Calculated properties

Within PBEsol, NaRhTe2 (R-3m) (remark: without LO-TO splitting) is found to have a highest-frequency Γ mode without LO–TO splitting of 208 cm-1. Re2CoZn (P4mm) was studied in WC, where its net magnetization equals 0.22 Bohr magnetons per atom. Within r2SCAN, Ir3Mg2Sb (P-3m1) is found to have a lattice constant a of 4.434 Å, a c of 5.416 Å, a crystal density of 13.45 g/cm^3 and a mean NN distance of 2.676 Å. Cs2GeP2 (Ibam) (-2.4% biaxial strain in the (100) plane) was studied in r2SCAN+SOC, where its volume equals 33.7 Å3/atom. SZr2 (P63/mmc) (+1.5% uniaxial strain along [0001]) was studied in GFN1-xTB (tight binding), where its DOS within ~0.2 eV of E_F equals 4.159 states/eV per atom, its E_strain equals 2.548 meV atom⁻¹ and its σ (uniaxial, tension positive) equals 1.520 GPa. Within PBEsol, Zr2N2O (I4/mmm) is found to have a birefringence Δn (n_e − n_o) of -0.450. Within vdW-DF-cx, Ca2AlNbO6 (Fm-3m) is found to have a B_0 of 186 GPa. CsO8ScW2 (P-3m1) was studied in HSE06, where its calculated minimum direct band gap equals 5.832 eV.